Calculated properties

According to r²SCAN+rVV10, a surface Ga atom (bonded to 5 O; 4.4 Å below the adsorbate-free surface's top heavy atom) beside reacted SiH2I2 (split into SiH2 (on O), I (on Zn) and I (on In)) on amorphous InGaZnO$_4$ with 6.9 OH groups/nm² (coverage 0.86 per nm²) (remark: one small patch, and a learned potential made the glass; the surface is metastable, as it has a lower form; other products may be lower) has a shortest bond length Ga-O of 1.86 Å and a longest bond length Ga-O of 1.99 Å.